First-principles data

1. Ba₈Bi₄Zr₃O₂₄ (I4/mmm): DFT-r2SCAN formation energy from the elements -2.6 eV per atom
2. K₂PbZn₂S₄ (C2/m): r²SCAN+rVV10 formation energy from the elements -1.0 eV per atom
3. Zr4FeNiAs2 (Pm): DFT-r2SCAN formation energy from the elements -0.8 eV per atom
4. Rb₂LiDyBr₆ (Fm3̄m): r²SCAN+rVV10 formation energy from the elements -2.0 eV per atom
5. Sr2Cu2SbP (P-6m2): DFT-r2SCAN formation energy from the elements -0.8 eV per atom
6. Rb₂Cu₂MnS₄ (P4₂/mcm): DFT-r2SCAN formation energy from the elements -0.9 eV per atom
7. Ca₂Ru₂C₃ (P2₁/c): DFT-r2SCAN formation energy from the elements -0.1 eV per atom
8. Cs2AgCeBr6 (Fm-3m): r²SCAN+U formation energy from the elements -1.8 eV per atom
9. Y₄BBr₆ (C2/c): r²SCAN+rVV10 formation energy from the elements -1.8 eV per atom
10. Pb₂PaCl₈ (C2/m): r²SCAN+rVV10 formation energy from the elements -1.7 eV per atom
11. Rb3CuO3 (P-1): DFT-r2SCAN formation energy from the elements -1.2 eV per atom
12. Na₂PbRhF₈ (P2/m): DFT-r2SCAN formation energy from the elements -2.4 eV per atom
13. NaCu₂AuCl₈ (P2/m): r²SCAN+rVV10 formation energy from the elements -0.9 eV per atom
14. MgPdPt₄Sb (P4/mmm): DFT-r2SCAN formation energy from the elements -0.5 eV per atom
15. CdMnCl₄ (R3̄m): r²SCAN+U+rVV10 formation energy from the elements -1.5 eV per atom
16. Ba₆GeO₂ (C2/m): r²SCAN+rVV10 formation energy from the elements -1.4 eV per atom